Relaxed structures from a DFT study of these cases:
- Sn on Ga's site with added H near the interface of amorphous HfO2 on amorphous InGaZnO4
- Sn on Ga's site near the interface of amorphous HfO2 on amorphous InGaZnO4

They can include metastable forms and reference structures, such as a clean host or a free molecule. Learned potentials proposed many of the starting structures, and made any amorphous part.

A periodic cell (Ga19Hf40In20O160SnZn20, charge +1), relaxed in r2SCAN:
260
Lattice="11 0 0 0 11 0 0 0 26.3517" pbc="T T T"
O 7.946 1.054 0.063
O 6.084 8.412 0.122
In 1.731 9.303 0.307
O 4.446 5.734 0.435
O 5.184 0.141 0.534
Ga 0.855 4.348 0.733
O 3.476 8.28 0.68
O 10.346 5.588 0.848
In 9.58 2.152 0.932
Zn 5.232 2.091 1.045
O 0.189 7.964 1.15
O 7.644 9.804 1.525
Zn 6.956 7.497 1.619
O 7.18 5.442 1.652
In 4.848 9.594 1.86
In 9.699 9.573 1.887
O 0.763 10.285 1.93
Zn 7.268 0.634 2.037
In 1.89 1.039 1.957
O 0.744 2.849 2.014
O 1.826 5.391 1.995
O 3.642 2.176 2.224
Ga 8.988 5.53 2.207
In 3.643 6.609 2.185
O 8.771 7.476 2.296
O 6.623 2.458 2.397
Ga 0.667 6.808 2.517
O 9.268 0.851 2.635
O 9.209 3.685 2.646
O 5.342 7.765 2.814
Zn 2.91 3.787 2.92
Zn 6.194 4.273 2.917
O 3.225 10.449 2.942
O 2.021 7.862 3.113
O 5.858 10.899 3.382
O 4.478 4.92 3.453
O 10.441 5.971 3.635
Zn 4.269 0.989 3.738
Ga 1.644 9.621 3.67
In 0.072 3.903 3.796
Zn 8.092 2.513 3.886
O 10.261 9.338 3.992
O 1.24 0.622 4.146
O 7.611 6.036 4.507
In 9.043 7.636 4.493
In 10.149 0.463 4.554
O 1.951 4.008 4.616
In 5.695 7.268 4.809
Ga 6.811 10.435 4.853
O 6.71 3.361 5.035
O 3.572 6.813 5.047
O 7.234 8.699 5.02
O 8.116 0.746 5.238
O 10.127 2.68 5.162
O 3.725 1.925 5.333
In 3.686 4.777 5.524
O 1.838 9.257 5.559
Ga 7.229 4.888 5.894
In 1.958 0.972 6.103
Zn 5.376 2.265 6.122
O 5.887 0.159 6.297
O 5.629 5.71 6.339
Ga 2.909 7.958 6.279
O 9.911 7.587 6.433
O 10.896 0.019 6.478
Zn 0.133 9.07 6.561
O 4.673 8.536 6.733
Ga 10.499 3.104 6.916
Ga 7.624 1.009 7.105
O 10.988 4.837 7.245
O 8.28 4.965 7.406
O 3.391 4.363 7.534
Ga 9.7 6.167 7.54
Ga 4.777 10.231 7.452
O 3.051 10.912 7.576
O 0.948 2.14 7.658
O 6.394 2.306 7.725
O 9.093 2.233 7.762
Zn 5.562 7.052 7.756
O 2.077 7.244 7.785
Zn 1.708 5.255 7.926
O 8.358 10.636 8.094
In 10.277 0.49 8.445
O 0.468 9.6 8.642
O 7.119 7.425 8.788
In 7.705 3.492 8.948
O 5.63 10.526 9.02
Ga 2.212 10.205 9.085
Zn 1.882 2.421 9.316
Ga 4.202 4.526 9.294
O 4.501 6.466 9.27
O 10.14 6.694 9.266
In 7.371 9.351 9.417
Zn 5.362 1.404 9.608
Ga 2.782 7.243 9.585
O 3.848 2.703 9.674
O 3.489 9.02 9.653
O 2.361 5.348 9.886
Ga 10.739 8.387 9.868
O 6.074 4.506 10.023
O 1.987 0.577 10.235
O 7.089 1.948 10.31
O 10.105 1.045 10.401
O 8.975 3.984 10.578
In 6.278 6.628 10.599
O 9.201 9.119 10.562
O 1.302 7.896 10.712
Ga 9.581 5.713 10.752
O 1.308 3 11.101
Ga 4.515 9.793 11.086
O 6.171 8.908 11.23
O 4.786 0.586 11.412
In 8.344 0.719 11.395
Zn 0.603 0.457 11.581
Ga 1.858 4.774 11.631
O 8.193 6.536 11.593
In 3.268 1.965 11.749
Zn 6.795 3.389 11.754
O 0 5.258 11.824
In 10.232 3.255 12.226
O 3.55 4.039 12.172
O 4.921 6.774 12.158
O 3.349 9.29 12.492
In 8.867 8.426 12.601
O 0.243 9.845 12.565
Sn 1.53 8.297 12.765
O 7.806 2.111 12.888
O 2.151 6.304 12.958
O 8.223 10.443 12.985
O 10.678 1.443 13.068
Ga 4.452 5.314 13.082
O 6.234 4.497 13.268
O 10.651 7.465 13.305
Zn 5.759 8.153 13.259
O 2.492 0.999 13.414
O 1 3.795 13.723
Zn 7.786 5.808 13.674
O 9.371 4.6 13.862
O 7.491 7.676 13.933
Zn 10.084 10.732 13.923
Hf 0.308 5.701 14.077
Zn 3.292 10.259 14.197
Hf 7.164 1.081 14.534
Hf 1.182 1.986 14.562
O 5.291 2.098 14.734
O 2.027 8.616 14.8
O 4.434 5.5 14.938
O 4.82 8.504 14.92
Hf 5.847 3.981 15.359
O 8.633 10.991 15.418
O 0.432 0.126 15.481
O 10.401 2.48 15.635
O 7.66 2.696 15.641
O 1.749 5.917 15.631
Hf 3.412 7.178 15.672
O 5.925 10.883 15.739
O 10.231 5.918 15.827
O 7.311 5.292 15.895
O 2.494 2.438 16.007
Hf 9.236 4.119 15.959
O 3.216 10.725 16.082
Hf 4.468 1.298 16.51
Hf 9.789 0.897 16.686
Hf 5.883 9.068 16.669
Hf 1.355 9.725 16.757
O 4.838 3.469 16.989
O 7.536 8.065 17.038
O 10.755 8.212 17.087
Hf 0.621 6.338 17.293
O 4.685 7.51 17.297
O 2.268 7.869 17.294
O 0.23 4.155 17.381
Hf 2.109 3.374 17.741
O 8.777 4.613 17.862
Hf 7.352 6.001 17.87
O 10.689 10.588 17.907
O 5.881 1.279 18.041
Hf 9.163 8.787 18.199
O 9.424 1.967 18.335
O 3.492 1.98 18.41
O 2.331 10.256 18.414
O 2.292 5.266 18.49
O 8.164 10.539 18.466
O 5.3 9.676 18.578
O 6.096 4.959 18.858
O 1.073 2.232 19.003
Hf 3.526 8.445 18.965
Hf 5.362 3.073 19.063
Hf 10.239 3.714 19.207
O 8.411 7.141 19.191
O 10.804 6.015 19.25
Hf 6.393 0.163 19.743
Hf 9.788 0.43 19.747
Hf 2.662 0.741 19.829
O 1.613 7.935 19.779
O 10.011 9.132 20.021
O 6.969 2.422 20.145
O 3.968 6.918 20.229
Hf 1.649 5.947 20.323
O 8.827 4.637 20.388
O 4.706 1.181 20.47
O 3.264 9.832 20.645
O 0.674 0.172 20.694
O 4.405 3.823 20.734
O 9.847 2.223 20.803
O 0.624 4.166 20.801
O 8.176 0.121 20.944
Hf 9.417 6.491 20.898
Hf 0.767 9.149 21.169
O 2.44 2.001 21.484
O 6.077 9.797 21.463
Hf 7.727 3.497 21.663
Hf 4.596 5.647 21.733
O 0.214 7.037 21.763
O 8.112 7.739 21.846
Hf 0.547 2.372 21.881
O 6.577 5.21 22.044
O 2.52 5.832 22.14
Hf 4.284 2.318 22.338
Hf 4.261 9.333 22.374
Hf 8 9.685 22.384
O 2.167 8.689 22.65
O 10.164 9.527 22.624
O 8.97 5.457 22.777
O 4.142 0.259 22.921
O 6.303 2.451 22.884
O 5.073 7.385 22.945
O 4.201 4.236 23.241
O 8.855 2.816 23.253
O 0.658 0.841 23.485
Hf 7.295 6.66 23.46
Hf 1.56 6.963 23.497
O 0.518 3.431 23.58
O 8.553 0.062 24.016
O 7.24 8.708 24.073
O 3.33 2.121 24.373
Hf 9.736 4.39 24.355
Hf 10.46 10.436 24.416
Hf 7.435 1.955 24.544
O 6.167 0.324 24.628
O 0.114 6.022 24.606
O 4.051 9.293 24.56
O 2.999 6.354 24.741
O 5.913 5.856 24.806
O 0.644 8.637 24.933
Hf 4.175 0.279 24.982
Hf 1.251 2.051 25.034
O 8.531 6.343 25.142
Hf 3.995 4.346 25.22
Hf 4.637 7.43 25.325
O 8.232 3.619 25.556
O 5.562 3.128 25.799
Hf 7.319 9.999 25.778
O 10.752 3.31 25.942
Hf 10.156 7.269 25.862
O 9.314 9.238 25.899
O 10.849 0.78 25.97
O 2.268 3.707 26.06
O 2.411 0.365 26.182
Zn 6.824 4.806 26.213

A periodic cell (Ga19Hf40In20O160SnZn20, charge -1), relaxed in r2SCAN:
260
Lattice="11 0 0 0 11 0 0 0 26.3517" pbc="T T T"
O 7.915 1.04 0.041
O 6.077 8.391 0.077
In 1.754 9.318 0.209
O 5.221 0.074 0.45
O 4.385 5.71 0.434
Ga 0.864 4.341 0.713
O 3.453 8.261 0.668
O 10.371 5.583 0.844
In 9.565 2.138 0.904
Zn 5.264 2.011 1.003
O 0.236 7.95 1.104
O 7.639 9.758 1.515
Zn 7 7.483 1.56
O 7.191 5.406 1.683
In 4.865 9.551 1.8
In 9.715 9.564 1.833
O 0.771 10.277 1.821
In 1.897 1.026 1.908
Zn 7.301 0.581 2.047
O 0.77 2.832 1.973
O 1.848 5.367 1.967
O 3.681 2.12 2.18
Ga 9.007 5.484 2.201
In 3.655 6.582 2.222
O 6.679 2.401 2.333
O 8.807 7.435 2.264
Ga 0.666 6.767 2.463
O 9.309 0.788 2.596
O 9.239 3.634 2.629
Zn 2.952 3.754 2.829
O 5.388 7.727 2.756
O 3.222 10.417 2.816
Zn 6.233 4.172 2.912
O 2 7.811 3.124
O 5.852 10.844 3.337
O 4.526 4.822 3.411
O 10.47 5.906 3.606
Ga 1.633 9.598 3.559
Zn 4.239 0.908 3.712
In 0.11 3.827 3.793
Zn 8.171 2.418 3.873
O 10.364 9.248 3.89
O 1.251 0.576 4.074
O 2.011 3.958 4.522
O 7.695 5.931 4.517
In 9.135 7.569 4.477
In 10.206 0.33 4.561
In 5.817 7.14 4.719
Ga 6.845 10.342 4.769
O 3.696 6.748 4.863
O 7.311 8.619 4.921
O 6.747 3.226 5.009
O 8.165 0.648 5.146
O 10.164 2.555 5.12
O 3.73 1.709 5.377
O 2.085 9.376 5.423
In 3.684 4.726 5.489
Ga 7.272 4.749 5.881
In 2.037 0.565 6.088
Zn 5.418 2.115 6.086
Ga 3.01 7.917 6.062
O 5.944 0.061 6.214
O 5.65 5.559 6.258
O 9.94 7.439 6.417
O 10.982 10.699 6.433
O 4.765 8.421 6.617
Zn 0.419 8.738 6.667
Ga 10.606 2.923 6.884
Ga 7.722 0.875 7.03
O 0.123 4.652 7.147
O 1.832 7.275 7.296
O 8.354 4.755 7.365
Ga 9.795 5.937 7.427
Ga 4.9 10.087 7.4
O 3.323 4.311 7.483
O 0.991 1.848 7.573
Zn 5.602 6.939 7.645
O 6.479 2.143 7.71
O 9.175 2.059 7.716
O 3.183 10.702 7.712
O 8.499 10.416 7.821
Zn 1.76 5.437 7.969
In 10.364 0.244 8.406
O 7.204 7.195 8.629
O 0.675 9.437 8.675
O 5.88 10.359 8.877
In 7.811 3.298 8.974
Zn 2.074 2.225 9.075
O 4.497 6.35 9.072
Ga 4.234 4.432 9.183
O 10.373 6.356 9.154
In 7.609 9.134 9.162
Ga 2.411 9.959 9.263
Zn 5.484 1.243 9.437
O 3.943 2.587 9.538
Ga 10.981 8.062 9.718
O 6.114 4.422 9.942
O 2.444 5.205 9.95
O 3.68 8.855 9.999
O 1.966 0.403 10.255
O 9.809 0.81 10.293
Ga 3.19 7.009 10.314
O 9.37 8.671 10.277
O 7.062 1.884 10.424
In 6.345 6.545 10.489
O 9.091 3.837 10.563
Ga 9.676 5.569 10.687
O 1.433 7.641 10.749
O 1.348 2.713 10.879
O 6.563 8.753 11.027
O 4.804 0.457 11.123
Zn 0.399 0.87 11.338
Ga 4.905 9.647 11.261
Ga 1.726 4.375 11.549
O 8.217 6.298 11.538
In 8.108 0.517 11.633
In 3.318 1.775 11.552
Zn 6.718 3.325 11.734
O 4.524 6.646 11.653
O 0.056 5.193 11.861
O 3.477 3.906 12.155
In 8.735 8.301 12.332
In 9.809 3.267 12.547
O 9.49 10.201 12.493
Sn 1.279 8.655 12.715
Ga 4.431 5.29 12.852
O 7.984 2.214 12.971
O 4.244 9.267 12.952
O 10.896 1.587 13.116
O 6.169 4.558 13.128
O 10.568 7.541 13.229
O 6.786 10.8 13.219
O 2.755 1.09 13.425
O 2.158 6.84 13.428
O 1.208 3.964 13.625
Zn 7.737 5.861 13.674
O 7.381 7.726 13.744
Zn 5.966 8.963 13.844
O 9.438 4.737 13.973
Zn 10.28 10.812 14.03
Hf 0.371 5.844 14.079
Zn 3.375 10.4 14.234
Hf 1.46 2.185 14.484
Hf 7.178 1.071 14.697
O 4.335 5.664 14.682
O 1.939 8.947 14.906
O 5.531 2.38 15.144
O 8.783 0.021 15.349
Hf 3.153 7.33 15.286
Hf 5.676 4.359 15.413
O 0.528 0.306 15.458
O 4.886 8.427 15.508
O 7.366 5.302 15.638
O 8.4 2.544 15.747
O 1.766 5.841 15.793
O 2.842 2.731 15.914
O 10.315 6.109 15.86
O 5.942 10.967 15.939
O 0.095 2.795 15.954
Hf 9.208 4.4 16.138
O 3.181 10.926 16.124
Hf 9.856 1.25 16.535
Hf 4.458 1.357 16.621
Hf 1.315 9.818 16.725
O 7.578 7.916 16.947
Hf 6.019 9.193 17.063
O 2.483 7.93 17.218
O 10.844 8.326 17.154
O 5.41 4.431 17.361
Hf 0.674 6.489 17.399
Hf 1.731 3.376 17.534
O 10.897 4.413 17.639
O 10.306 10.67 17.781
O 8.34 4.712 17.94
O 5.867 1.618 18.096
O 5.186 7.581 18.082
Hf 9.048 8.765 18.138
Hf 6.799 6.188 18.156
O 9.271 2.005 18.328
O 3.451 2.35 18.339
O 7.582 10.18 18.358
O 2.135 10.332 18.438
O 2.126 5.185 18.559
O 4.92 10.128 18.605
O 0.972 2.021 18.74
Hf 3.527 8.591 19.049
Hf 5.242 3.338 19.185
Hf 9.819 3.797 19.265
O 10.608 6.228 19.312
O 8.158 7.243 19.274
Hf 6.298 0.349 19.736
Hf 9.824 0.466 19.663
Hf 2.577 0.89 19.747
O 5.843 5.381 19.729
O 1.675 7.833 19.743
O 10.014 9.166 19.93
O 6.84 2.595 20.23
O 4.57 1.335 20.435
Hf 1.386 5.824 20.358
O 8.627 4.791 20.499
O 0.579 0.259 20.694
O 0.394 4.112 20.727
O 4.261 7.676 20.711
O 2.981 9.988 20.677
O 8.152 0.135 20.755
O 9.717 2.243 20.776
O 4.16 3.899 20.805
Hf 9.279 6.654 20.928
Hf 0.816 9.181 21.075
O 2.289 2.089 21.42
O 6.017 9.987 21.477
Hf 4.681 5.783 21.585
Hf 7.576 3.614 21.79
O 0.152 7.078 21.767
Hf 0.394 2.326 21.895
O 7.974 7.844 21.881
O 2.549 5.965 21.98
Hf 4.15 2.39 22.335
O 6.513 5.259 22.289
Hf 4.202 9.264 22.28
Hf 7.928 9.806 22.34
O 10.121 9.599 22.547
O 2.101 8.713 22.636
O 8.936 5.579 22.847
O 4.035 0.268 22.858
O 6.193 2.479 22.911
O 5.111 7.421 23.119
O 4.165 4.331 23.219
O 8.771 2.889 23.273
Hf 1.537 6.979 23.446
O 0.617 0.861 23.457
O 0.443 3.455 23.549
Hf 7.254 6.754 23.573
O 8.535 0.15 23.958
O 7.286 8.806 24.082
O 3.289 2.166 24.319
Hf 9.698 4.436 24.378
Hf 10.409 10.447 24.362
O 3.979 9.294 24.527
O 6.141 0.329 24.557
Hf 7.354 1.994 24.571
O 0.092 6.045 24.588
O 2.948 6.349 24.705
Hf 4.146 0.272 24.875
O 5.906 5.85 24.892
O 0.614 8.649 24.877
Hf 1.22 2.07 25.012
Hf 3.998 4.347 25.181
O 8.5 6.379 25.238
Hf 4.58 7.416 25.317
O 8.23 3.623 25.61
O 5.568 3.076 25.754
Hf 7.269 10.026 25.771
O 10.82 0.796 25.924
O 10.739 3.321 25.926
Hf 10.162 7.296 25.858
O 9.309 9.273 25.887
O 2.255 3.705 26.016
O 2.401 0.4 26.107
Zn 6.803 4.792 26.255

A periodic cell (Ga19Hf40In20O160SnZn20, net moment 1 μB), relaxed in r2SCAN:
260
Lattice="11 0 0 0 11 0 0 0 26.3517" pbc="T T T"
O 7.949 1.056 0.054
O 6.092 8.402 0.109
In 1.737 9.294 0.308
O 4.447 5.725 0.424
O 5.185 0.131 0.522
Ga 0.847 4.344 0.73
O 3.485 8.272 0.672
O 10.326 5.571 0.821
In 9.585 2.148 0.942
Zn 5.238 2.084 1.048
O 0.202 7.944 1.142
O 7.637 9.807 1.516
Zn 6.958 7.499 1.622
O 7.179 5.443 1.653
In 4.847 9.596 1.863
In 9.698 9.573 1.885
O 0.762 10.277 1.913
Zn 7.278 0.633 2.05
In 1.885 1.035 1.961
O 0.733 2.843 2.001
O 1.823 5.391 1.98
O 3.641 2.172 2.212
Ga 8.989 5.529 2.202
In 3.651 6.601 2.184
O 8.779 7.481 2.277
O 6.636 2.458 2.384
Ga 0.68 6.811 2.526
O 9.279 0.827 2.622
O 9.209 3.68 2.639
O 5.345 7.767 2.808
Zn 2.917 3.782 2.925
Zn 6.206 4.27 2.938
O 3.22 10.447 2.936
O 2.034 7.866 3.11
O 4.478 4.925 3.436
O 5.854 10.902 3.377
O 10.44 5.971 3.621
Zn 4.261 0.985 3.741
Ga 1.634 9.62 3.675
In 0.071 3.9 3.797
Zn 8.1 2.521 3.902
O 10.281 9.331 3.981
O 1.234 0.618 4.135
O 7.615 6.041 4.493
In 9.05 7.638 4.492
In 10.146 0.456 4.558
O 1.951 4.016 4.608
In 5.694 7.279 4.811
Ga 6.807 10.442 4.854
O 6.701 3.379 5.019
O 3.571 6.81 5.05
O 7.241 8.708 5.008
O 8.111 0.759 5.229
O 10.115 2.682 5.159
O 3.716 1.93 5.326
In 3.696 4.771 5.527
O 1.837 9.258 5.562
Ga 7.235 4.9 5.889
In 1.951 0.98 6.104
Zn 5.366 2.282 6.12
O 5.885 0.167 6.296
O 5.636 5.721 6.341
Ga 2.909 7.958 6.281
O 9.913 7.599 6.433
O 10.893 0.025 6.482
Zn 0.138 9.079 6.581
O 4.673 8.544 6.731
Ga 10.491 3.116 6.914
Ga 7.622 1.02 7.104
O 10.988 4.85 7.238
O 8.278 4.978 7.406
O 3.389 4.367 7.543
Ga 9.7 6.179 7.541
Ga 4.774 10.239 7.452
O 3.051 10.926 7.584
O 0.934 2.146 7.668
O 6.386 2.315 7.723
O 9.084 2.247 7.763
Zn 5.574 7.065 7.755
O 2.073 7.255 7.793
Zn 1.709 5.264 7.925
O 8.362 10.648 8.092
In 10.275 0.514 8.458
O 0.466 9.618 8.659
O 7.126 7.439 8.798
In 7.695 3.51 8.944
O 5.625 10.529 9.026
Ga 2.213 10.222 9.091
Zn 1.887 2.435 9.311
Ga 4.203 4.537 9.293
O 4.504 6.482 9.267
O 10.143 6.703 9.27
In 7.378 9.365 9.425
Zn 5.356 1.41 9.598
Ga 2.784 7.253 9.588
O 3.844 2.711 9.683
O 3.484 9.031 9.667
O 2.369 5.358 9.896
Ga 10.742 8.394 9.876
O 6.066 4.518 10.034
O 1.986 0.589 10.252
O 7.074 1.969 10.309
O 10.082 1.072 10.427
O 8.982 3.992 10.567
In 6.275 6.638 10.599
O 9.207 9.123 10.585
O 1.304 7.896 10.724
Ga 9.583 5.72 10.752
O 1.302 3.011 11.1
Ga 4.517 9.801 11.09
O 6.17 8.911 11.249
O 4.794 0.591 11.422
In 8.296 0.693 11.384
Zn 0.584 0.45 11.577
Ga 1.862 4.783 11.634
O 8.191 6.533 11.602
In 3.266 1.962 11.746
Zn 6.776 3.381 11.757
O 0.001 5.262 11.83
In 10.25 3.233 12.17
O 3.543 4.035 12.188
O 4.921 6.771 12.166
O 3.354 9.292 12.504
In 8.865 8.423 12.614
O 0.255 9.851 12.583
Sn 1.534 8.299 12.77
O 7.779 2.091 12.887
O 2.153 6.307 12.971
O 8.226 10.443 13.01
O 10.687 1.45 13.083
Ga 4.449 5.313 13.087
O 6.229 4.49 13.276
O 10.653 7.47 13.318
Zn 5.76 8.16 13.255
O 2.504 1.01 13.427
Zn 7.785 5.8 13.647
O 1.01 3.799 13.724
O 9.369 4.593 13.856
O 7.487 7.667 13.942
Zn 10.081 10.739 13.921
Hf 0.301 5.696 14.072
Zn 3.287 10.269 14.197
Hf 7.163 1.072 14.537
Hf 1.184 1.996 14.558
O 5.289 2.091 14.745
O 2.027 8.618 14.812
O 4.429 5.494 14.945
O 4.824 8.492 14.926
Hf 5.843 3.977 15.361
O 8.631 10.993 15.439
O 0.437 0.128 15.489
O 10.404 2.487 15.642
O 7.656 2.695 15.638
O 1.747 5.915 15.632
Hf 3.409 7.175 15.674
O 5.921 10.873 15.744
O 10.23 5.912 15.828
Hf 9.225 4.116 15.94
O 7.303 5.287 15.902
O 2.497 2.434 16.015
O 3.217 10.719 16.088
Hf 4.468 1.292 16.514
Hf 9.801 0.9 16.686
Hf 5.882 9.058 16.668
Hf 1.354 9.72 16.755
O 4.833 3.467 16.997
O 7.537 8.058 17.042
O 10.753 8.208 17.085
Hf 0.621 6.332 17.29
O 4.681 7.505 17.302
O 2.266 7.864 17.298
O 0.244 4.153 17.389
Hf 2.119 3.372 17.745
O 8.784 4.607 17.854
Hf 7.358 5.992 17.872
O 10.683 10.58 17.912
O 5.885 1.276 18.043
Hf 9.163 8.785 18.2
O 9.424 1.959 18.34
O 3.496 1.972 18.414
O 2.328 10.252 18.415
O 2.3 5.267 18.493
O 8.157 10.529 18.481
O 5.298 9.673 18.577
O 6.101 4.954 18.861
O 1.077 2.223 19.001
Hf 3.525 8.443 18.964
Hf 5.366 3.068 19.066
Hf 10.242 3.707 19.202
O 8.415 7.136 19.192
O 10.806 6.014 19.25
Hf 6.395 0.157 19.745
Hf 9.786 0.424 19.751
Hf 2.662 0.736 19.83
O 1.614 7.933 19.783
O 10.01 9.129 20.022
O 6.973 2.42 20.146
O 3.972 6.919 20.23
Hf 1.65 5.945 20.322
O 8.827 4.63 20.376
O 4.709 1.179 20.471
O 3.267 9.83 20.644
O 0.674 0.167 20.693
O 4.401 3.821 20.73
O 9.848 2.22 20.805
O 0.626 4.163 20.796
Hf 9.42 6.481 20.897
O 8.177 0.123 20.951
Hf 0.765 9.145 21.172
O 2.441 1.998 21.483
O 6.079 9.79 21.459
Hf 7.736 3.495 21.667
Hf 4.597 5.644 21.731
O 0.213 7.033 21.764
O 8.119 7.733 21.844
Hf 0.548 2.371 21.884
O 6.577 5.206 22.036
O 2.52 5.83 22.137
Hf 4.286 2.314 22.337
Hf 4.264 9.328 22.373
Hf 8.004 9.68 22.385
O 2.168 8.686 22.647
O 10.166 9.522 22.622
O 8.968 5.437 22.765
O 4.143 0.254 22.916
O 6.304 2.453 22.879
O 5.075 7.38 22.938
O 4.201 4.233 23.237
O 8.859 2.808 23.258
O 0.656 0.837 23.479
Hf 7.295 6.655 23.456
Hf 1.56 6.961 23.498
O 0.52 3.431 23.576
O 8.554 0.053 24.013
O 7.238 8.704 24.065
O 3.331 2.118 24.365
Hf 9.731 4.392 24.363
Hf 10.459 10.432 24.419
Hf 7.432 1.958 24.548
O 6.168 0.324 24.619
O 0.115 6.02 24.601
O 4.055 9.288 24.553
O 3.001 6.35 24.733
O 5.916 5.85 24.799
O 0.645 8.632 24.929
Hf 4.174 0.275 24.98
Hf 1.248 2.044 25.033
O 8.537 6.344 25.12
Hf 3.991 4.339 25.218
Hf 4.641 7.425 25.324
O 8.217 3.631 25.547
O 5.557 3.117 25.791
Hf 7.316 10 25.777
O 10.746 3.297 25.932
Hf 10.157 7.266 25.862
O 9.313 9.233 25.895
O 10.848 0.772 25.962
O 2.26 3.706 26.048
O 2.41 0.362 26.169
Zn 6.805 4.801 26.224
